compound & symmetry & theory & remark & mixing enthalpy with respect to R3 CdZn$_5$O$_6$ and R3 CdMg$_5$O$_6$ [meV/atom] \\
\hline
CdMg$_4$ZnO$_6$ & P1 & PBE+D3 & doubtful: it includes the strain energy of another functional's geometry & -1.096 \\
CdMg3Zn2O6 & P1 & r²SCAN & doubtful: it includes the strain energy of another functional's geometry & -3.702 \\